Computed values

r2SCAN + Kubo-Greenwood on PBEsol geometries predicts that Co80Si20 (amorphous) (melt-quenched, begun with parallel moments, atoms at rest, two spin channels in parallel) (remark: the same calculation in PBEsol missed its lab check on glasses; spin mixing could raise it; this functional tends to overestimate metals' moments; a learned potential made the glass) has a ρ_res of 105 micro-ohm cm. PBEsol + Kubo-Greenwood predicts that randomly distributed Al_Ru substitutional defects in Ru (space group #194) (concentration of 3.1 per 100 host sites, no thermal vibrations, isotropic average) (remark: not checked against measurements) has a ρ_0 of 20.2 micro-ohm cm and a residual electrical resistivity normalized by defect concentration of 6.5 μΩ cm per % of sites. r2SCAN + Kubo-Greenwood on PBEsol geometries predicts that a random distribution of interstitial nitrogen in W (space group #229) (concentration of 12.0 per 100 host sites, no thermal vibrations, isotropic average) (remark: not checked against measurements; spin-orbit coupling, which is left out, would probably raise it) has a ρ_0 of 65.6 micro-ohm cm and a residual electrical resistivity normalized by defect concentration of 5.5 μΩ cm per % of sites. r2SCAN + Kubo-Greenwood on PBEsol geometries predicts that Ru60W15N25 (amorphous) (melt-quench model, fixed atomic positions) (remark: this method missed its lab check on glasses; a learned potential made the glass) has a ρ_res of 142 micro-ohm cm.